Calculated properties

[DFT (r2SCAN)] Ga₅Au₂Sr [C2/m, #12]: Au 5d electron count per atom (filled states) = 9.5, band center ε_5d − E_F of occupied Au states = -5.47 eV, Ga 4s electron count per atom (filled states) = 1.2, band center ε_4s − E_F of occupied Ga states = -6.23 eV, Ga 4p electron count per atom (filled states) = 2.2, band center ε_4p − E_F of occupied Ga states = -3.77 eV
[DFT (r2SCAN)] Y2CuGa [Fm-3m]: Y 4d electron count per atom (filled states) = 2.1, band center ε_4d − E_F of occupied Y states = -2.13 eV, Cu 3d electron count per atom (filled states) = 9.7, band center ε_3d − E_F of occupied Cu states = -3.05 eV, Ga 4s electron count per atom (filled states) = 1.2, band center ε_4s − E_F of occupied Ga states = -6.43 eV
[DFT (r2SCAN)] Y2Al2Ge3 [C2/m]: Y 4d electron count per atom (filled states) = 2.1, band center ε_4d − E_F of occupied Y states = -2.84 eV, Al 3p electron count per atom (filled states) = 1.9, band center ε_3p − E_F of occupied Al states = -4.96 eV, Ge 4s electron count per atom (filled states) = 1.3, band center ε_4s − E_F of occupied Ge states = -9.12 eV
[r2SCAN+U] CuFe2(PO4)3 [C2/c]: Cu 3d electron count per atom (filled states) = 9.1, band center ε_3d − E_F of occupied Cu states = -3.54 eV, Fe 3d electron count per atom (filled states) = 5.6, band center ε_3d − E_F of occupied Fe states = -5.80 eV, P 3p electron count per atom (filled states) = 1.0, band center ε_3p − E_F of occupied P states = -5.14 eV
[DFT (r2SCAN)] Pd₉MnMg₂ [P4/mmm, #123]: Mn 3d electron count per atom (filled states) = 5.4, band center ε_3d − E_F of occupied Mn states = -2.98 eV, Pd 4d electron count per atom (filled states) = 9.4, band center ε_4d − E_F of occupied Pd states = -2.61 eV
[DFT (r2SCAN)] Zn₆Co₆Mg [Immm, #71]: Co 3d electron count per atom (filled states) = 7.9, band center ε_3d − E_F of occupied Co states = -2.41 eV, Zn 3d electron count per atom (filled states) = 10, band center ε_3d − E_F of occupied Zn states = -7.44 eV
[DFT (r2SCAN)] V₂TlRbO₆ [C2/c, #15]: V 3d electron count per atom (filled states) = 3.0, barycentre of the filled part of the V 3d band referenced to the valence band edge E_v = -3.06 eV, O 2p electron count per atom (filled states) = 4.8, barycentre of the filled part of the O 2p band referenced to the valence band edge E_v = -2.08 eV
[r2SCAN+rVV10] LaEuTe2 [R-3m]: La 5d electron count per atom (filled states) = 2.1, La 4f electron count per atom (filled states) = 0.2, band center ε_4f − E_F of occupied La states = -2.35 eV, Eu 5d electron count per atom (filled states) = 1.6, Eu 4f electron count per atom (filled states) = 6.9, band center ε_4f − E_F of occupied Eu states = -0.67 eV
[r2SCAN+rVV10] Sr₈AsP₃I₄ [R-3m, #166]: As 4s electron count per atom (filled states) = 1.8, barycentre of the filled part of the As 4s band referenced to the valence band edge E_v = -8.62 eV, As 4p electron count per atom (filled states) = 5.0, barycentre of the filled part of the As 4p band referenced to the valence band edge E_v = -0.48 eV, P 3p electron count per atom (filled states) = 5.0, barycentre of the filled part of the P 3p band referenced to the valence band edge E_v = -0.56 eV
[DFT (r2SCAN)] GaAuMn [P-6m2, #187]: Ga 4p electron count per atom (filled states) = 2.7, band center ε_4p − E_F of occupied Ga states = -3.73 eV
[r2SCAN+rVV10] Cs2Rb2CdAs2 [R-3m]: As 4s electron count per atom (filled states) = 1.8, barycentre of the filled part of the As 4s band referenced to the valence band edge E_v = -9.20 eV, As 4p electron count per atom (filled states) = 4.7, barycentre of the filled part of the As 4p band referenced to the valence band edge E_v = -0.81 eV
[DFT (r2SCAN)] Pd₂Fe₂TiHf₂As₄ [Pm, #6]: Hf 5d electron count per atom (filled states) = 3.1, band center ε_5d − E_F of occupied Hf states = -3.22 eV, Ti 3d electron count per atom (filled states) = 3.0, band center ε_3d − E_F of occupied Ti states = -2.28 eV, Fe 3d electron count per atom (filled states) = 6.8, band center ε_3d − E_F of occupied Fe states = -2.78 eV
[DFT (r2SCAN)] Ga₄ZnPt₃La₂ [P-4m2, #115]: La 5d electron count per atom (filled states) = 2.1, band center ε_5d − E_F of occupied La states = -2.57 eV, La 4f electron count per atom (filled states) = 0.2, band center ε_4f − E_F of occupied La states = -1.86 eV, Pt 5d electron count per atom (filled states) = 9.0, band center ε_5d − E_F of occupied Pt states = -3.49 eV
[DFT (r2SCAN)] Sn₃Pt₂NiY₃ [P-62m, #189]: Sn 5s electron count per atom (filled states) = 1.4, band center ε_5s − E_F of occupied Sn states = -7.92 eV, Sn 5p electron count per atom (filled states) = 2.9, band center ε_5p − E_F of occupied Sn states = -3.13 eV
[r2SCAN+rVV10] C₁₈H₂₄CuN₂O₁₂ [P-1, #2]: N 2p electron count per atom (filled states) = 3.1, barycentre of the filled part of the N 2p band referenced to the valence band edge E_v = -6.62 eV, H 1s electron count per atom (filled states) = 0.5, barycentre of the filled part of the H 1s band referenced to the valence band edge E_v = -6.57 eV, Cu 3d electron count per atom (filled states) = 9.2, barycentre of the filled part of the Cu 3d band referenced to the valence band edge E_v = -1.76 eV
[r2SCAN+U] CrInO₄ [Cmcm, #63]: In 5s electron count per atom (filled states) = 0.5, barycentre of the filled part of the In 5s band referenced to the valence band edge E_v = -6.70 eV, In 5p electron count per atom (filled states) = 0.6, barycentre of the filled part of the In 5p band referenced to the valence band edge E_v = -5.17 eV, Cr 3d electron count per atom (filled states) = 3.9, barycentre of the filled part of the Cr 3d band referenced to the valence band edge E_v = -4.72 eV